amorphous In-Ga-Zn oxide (In:Ga:Zn = 2:3:1), O atom (bonded to 3 In; 3.77 Å from the defect) at interstitial H (charge +1; as a hydroxyl; nearest metals Ga at 2.4 Å, Ga at 2.5 Å, Ga at 2.6 Å, In at 2.8 Å and Zn at 2.8 Å); HSE06 on r²SCAN geometries (remark: such values missed their lab check; a learned potential made the glass); ¹⁷O quadrupole coupling constant (C_Q) 4.71 MHz
luzonite Ga0.75Al0.25As [P-43m], chlorine-on-arsenic substitution (ClAs), alloy with ordered site occupancies; r2SCAN meta-GGA; Bader charge of the Cl atom in charge state +2 -0.79 e; Bader charge of the Cl atom in charge state 0 -0.84 e
CH2CNH/RuAl(110) with mixed Al/Ru termination; detailed balance with unit sticking on rev-vdW-DF2 (remark: this method missed its lab check on binding energies); log10 k_des(200 °C) in s⁻¹ -8.6; log10 k_des(300 °C) in s⁻¹ -3.9; log10 k_des(400 °C) in s⁻¹ -0.7
reaction TaH3(cyclo[CCHCHCHCH])(Cp)* → TaH3(Cp)* + cyclo[CCHCHCHCH]* on N-terminated ε-TaN(10-11); harmonic transition-state theory on rev-vdW-DF2 (remark: this method missed its lab check on barriers; the saddle has no imaginary mode on a rigid slab; the barrier may be too low, as DFT didn't follow the whole path); log10 of the reverse rate constant in s⁻¹ at 300 °C, per site at unit coverages 0.2
wurtzite AlN, arsenic-on-nitrogen substitution (AsN), μ_tot(q = +2) = 2 μB, μ_tot(q = +1) = 1 μB; DD-r²SCAN (remark: the spin is unsure; such barriers missed their lab check, and real ones can be far lower); activation barrier for capture of a hole at charge +1, Marcus model 0.04 eV
Si(100)-(2×1) surface with every surface dimer terminated by one H per atom, etch step (*Si)SiBr3 + Br(g) → *Si• + SiBr4(g) (Br• breaking the last Si-Si back bond; once the site has reacted with 2 HBr), in-plane supercell area: 1.18 nm2; transition-state theory on r²SCAN+rVV10 (remark: this method missed its lab check on barriers; a barrierless path may exist; semilocal DFT tends to lower or remove radicals' barriers; the path was followed in a higher electronic state); log10 of the first-order rate constant in s⁻¹ for reaction of the adsorbed reactant at 25 °C 1.1; log10 of the first-order rate constant in s⁻¹ for reaction of the adsorbed reactant at 250 °C 5.9; log10 of the first-order rate constant in s⁻¹ for reaction of the adsorbed reactant at 600 °C 8.4
rutile SnO2 [P42/mnm], Si on Sn's site, charge 0, D2h symmetry, local vibrational mode: the 2nd highest of 3, mostly of atoms other than the defect's Si, in a phonon gap; r2SCAN meta-GGA (remark: its lab check passed, but had no case like this; may lie within the host's longitudinal optical band); mode frequency (harmonic) 402 cm-1
hydroxyl-covered monoclinic ZrO2(-111) with a bridging OH density of 4.5 × 10¹⁴ cm⁻², surface Zr atom (bonded to 6 O, and to O of the adsorbate; 1.3 Å below the adsorbate-free surface's top heavy atom) beside the adsorbed product of the step O-Hf(NMe2)3* + H2O → O-Hf(NMe2)2(OH)* + HNMe2 (earlier: Hf(NMe2)4 binds at O-H and loses NMe2 as HNMe2), θ = 0.75 nm⁻²; HSE06 ΔSCF on r²SCAN+rVV10 geometries (remark: its lab check passed, but had no case like this; its calibration, in a metal, may not carry over; the product may have lower forms; less sure, as electrons probably drifted into a level that the hole pulls down; less sure for a transition metal in a compound); binding energy Eb of the zirconium 3d5/2 level with respect to the vacuum level of the surface without adsorbates (calibrated to one measured line) 186.47 eV
β-Si3N4, germanium-on-silicon substitution neighboring a germanium-on-silicon substitution (GeSi–GeSi), μ_tot(q = -1) = 1 μB, μ_tot(q = -2) = 0 μB, q = -1 in a metastable atomic configuration; HISS (remark: it has rearranged away from the named sites; one charge is never the lowest (negative U)); total mass-weighted distortion ΔQ (-1/-2) 4.35 amu^½ Å; largest atomic displacement between the -1 and -2 charge states 0.49 Å
Ir_i in amorphous Y2O3, total charge +1, sample mean over the set of cells; r²SCAN+rVV10 on r²SCAN geometries (remark: not checked against measurements; a learned potential made the glass; a lower path may be missing); Em (10 Å, from lowest-energy site) 3.95 eV
B1 N1 [F-43m], Ti substituting for B at an undissociated screw dislocation, Burgers vector 1/2⟨110⟩, line along ⟨110⟩, lowest-energy core found, one defect per 10.2 Å of dislocation line; r2SCAN meta-GGA (remark: not checked against measurements); charge transition level ε(+1/0) at the dislocation core, relative to the bulk VBM 2.55 eV; (+1/0) transition level above the bulk valence band maximum for the defect in bulk material 2.91 eV; (0/-1) transition level above the bulk valence band maximum for the defect in bulk material 4.84 eV
Re_i in amorphous WSi2, atom relaxed after insertion at the largest voids, unweighted mean over sites; r2SCAN meta-GGA (remark: this method missed its lab check; a learned potential made the glass; other atoms move most in some hops; single hops understate the barrier to diffusion); migration barrier of the lowest-energy single hop, relative to its starting site 1.70 eV; E_sol at the saddle point of the easiest hop, referenced to bulk Re 1.10 eV
amorphous InGaZnO4 (cooled at 3 K/ps), In atom (bonded to 6 O; 2.61 Å from the defect) at interstitial H (charge -1; as a hydroxyl; nearest metals Zn at 2.5 Å, In at 2.6 Å, In at 2.7 Å, In at 2.7 Å and In at 2.7 Å); r2SCAN meta-GGA (remark: such values missed their lab check, which had only other elements; a learned potential made the glass; metals trap two of the electrons, and in HSE06 such forms are almost never as stable as charge +1; includes a lasting rearrangement of the glass; the sign means little, as η is near 1); C_Q (e²qQ/h) of ¹¹⁵In -160 MHz; electric-field-gradient (EFG) asymmetry η 0.91
Ga dangling bond back-bonded to three N atoms near the interface of SiO2 on the polar faces of GaN, 0.7 Å into the GaN from interface 1, the Ga face, (0001), of GaN against SiO2, total charge 0, reaction: among the atoms of Ga-H + HF, a step that breaks Ga-O and F-H and forms Ga-F and H-H; RPBE (remark: one path at one site in one model; a more direct path may be much lower; the H2 is bound to the site; an end point may not be fully relaxed; the top is that of the reactants' approach, before the bond breaks; more than one step, with one saddle converged; the path dips below its end; not checked against measurements); ETS − EFS 0.84 eV
the reaction SiH2Cl2* → SiHCl2* + H* on Ni/Si-terminated NiSi(111) precovered with 0.6 iPr-dad per nm², 1.54 nm² cell, iPr-dad: 1,4-diisopropyl-1,4-diazabutadiene; optB88-vdW//rev-vdW-DF2 (remark: the same calculation in rev-vdW-DF2 missed its lab check on clean surfaces' barriers; the clean surface's cell may differ in width; it binds differently on the clean surface); transition-state destabilisation relative to the clean surface, both energies referenced to the gas (positive = less stable) 0.03 eV
hafnon (HfSiO4), manganese-on-hafnium substitution (MnHf), charge 0, spin 3/2, about C2v symmetry, nucleus: O with 1 Si at 1.60 Å and 1 Hf at 2.00 Å, 2.81 Å from the atom with the most spin, mean of 2 alike; r²SCAN on HSE06 geometries (remark: in a test radical the isotropic part was over 25% off the all-electron value); isotropic hyperfine interaction with the oxygen-17 nucleus -1.92 MHz; axial component of the ¹⁷O hyperfine tensor, (A∥ − A_iso)/2 -1.36 MHz
InAs (space group F-43m) doped with 5.6×10²⁰ cm⁻³ P occupying 3.12% of the As sublattice, periodic dopant array, charge state q = 0, cell fixed to the undoped r2SCAN+rVV10 lattice, no SOC; TASK on r²SCAN geometries (remark: not checked against measurements); free carriers per dopant in the host bands 0.00
the reaction CH3CH(CH3)NH* → CH3CH(CH3)N* + H* on Co/Si-terminated CoSi2(110); r²SCAN+rVV10//rev-vdW-DF2 (remark: not checked against measurements); reaction energy with each species adsorbed separately 0.03 eV
C [Fd-3m], silicon on a lattice site neighboring hydrogen in an interstitial position (Si_C–H_i), μ_tot(q = 0) = 1 μB, μ_tot(q = -1) = 0 μB, q = -1 in a metastable atomic configuration; r2SCAN meta-GGA (remark: the pair isn't bound at some charges; such barriers missed their lab check, and real ones can be far lower); classical electron capture barrier at charge 0 from the configuration coordinate diagram 1.64 eV; ΔEb for e⁻ capture (Marcus), initial charge state 0 1.69 eV
bare W(110), gain peak (mostly the symmetric C-H stretch of CH2 bonded to C and S) in the infrared difference spectrum (after less before, reacting groups only, field normal to the surface, 20 cm-1 line width) of the step EtSH → SEt* + H* (EtSH dissociates at a bond to H), 1.1 nm² cell; r²SCAN+rVV10 (remark: such values missed their lab check in r2SCAN+rVV10; the product may have lower forms); harmonic normal-mode frequency 3041 cm-1
fluorinated monoclinic HfO2(-111) surface (18.3 F/nm²), surface F atom (bonded to 2 Hf; 0.3 Å below the adsorbate-free surface's top heavy atom; one of 2 alike) beside intact adsorbed Hf(NEtMe)4, θ = 0.76 nm⁻²; r²SCAN ΔSCF on r²SCAN+rVV10 geometries (remark: its lab check passed, but had no case like this; the surface is metastable, as it has a lower form; a bond of the surface opens); binding energy Eb of the fluorine 1s level with respect to the vacuum level of the surface without adsorbates (calibrated to one measured line) 692.32 eV
O vacancy near the monoclinic-ZrO2(001)/amorphous-SiO2 interface, site in the amorphous SiO2 film, 3.5 Å off interface 2, CN = 2 (Si); HISS (remark: one site in one model; a metastable level in HSE06; a nearby site is lower; a lower state of another sort isn't counted; includes a wider rearrangement of the stack; the same calculation in HSE06 missed its lab check); CTL (+2/+1) relative to the m-ZrO2 VBM 3.69 eV
beryllium-doped Hf0.5Zr0.5O2, monoclinic P21/c polymorph, 3.12% cation-site substitution, 1.56% of O sites vacant as compensation, -2% biaxial strain relative to the polar phase's (111) plane, lowest-energy orientation for this phase, one Zr16Hf15BeO63 SQS cell; r²SCAN+rVV10 (remark: the monoclinic phase is strongly distorted); mean bond length of oxygen atoms 2.094 Å
fluorinated ZnO(10-10) (wurtzite) with F at 11.9 per nm², Ti atom (in Cl3Ti; bonded to 3 Cl, and to O and F of the surface) of reacted TiCl4 (split into Cl3Ti (on F, O and Zn) and Cl (on Zn)), θ = 0.75 nm⁻²; PBEsol ΔSCF on r²SCAN+rVV10 geometries (remark: its lab check passed, but had no case like this; the surface is metastable, as it has a lower form; its calibration, in a metal, may not carry over; other products may be lower; less sure, as electrons probably drifted into a level that the hole pulls down; less sure for a transition metal in a compound); binding energy Eb of the titanium 2p3/2 level with respect to the vacuum level of the surface without adsorbates (calibrated to one measured line) 464.31 eV